tetragonal Ba$_{4}$PbSn$_{5}$O$_{15}$ [P4/mmm, no. 123], applied [100]–[001] shear of +6.75% by DFT (LDA) => strain energy 18.37 meV per atom, stress in shear 6.449 GPa
A15 V$_{3}$Ga [Pm$\bar{3}$n, no. 223], applied [110]–[001] shear of +1.12% by CHGNet 0.3.0 (machine-learned potential) => strain energy 0.142 meV per atom, stress in shear 0.325 GPa